| compound | space group | system | method | remark | smallest-magnitude principal value of the ⁶⁹Ga hyperfine tensor [MHz] | ⁶⁹Ga principal hyperfine coupling constant (second largest in magnitude) [MHz] | ⁶⁹Ga A-tensor eigenvalue of largest magnitude [MHz] |
|---|---|---|---|---|---|---|---|
| beta-gallia | C2/m | Li<sub>Ga</sub>-Be<sub>Ga</sub> pair, charge 0, spin 1/2, on the Ga site with 4 O at a mean 1.84 Å and the Ga site with 4 O at a mean 1.84 Å, about C1 symmetry, nucleus: Ga with 4 O at 1.82 to 1.86 Å, 3.14 Å from the atom with the most spin | HSE | the isotropic part lacks core polarization | -39.6 | -41.4 | -41.9 |
| GaP (gallium(III) phosphide) | - | H<sub>i</sub>-O<sub>P</sub> pair, charge +1, spin 1/2, about Cs symmetry, nucleus: Ga with 4 P at 2.36 Å, 3.74 Å from the atom with the most spin | HSE | this charge is never the stable one; the isotropic part lacks core polarization | 73.2 | 74.7 | 88.7 |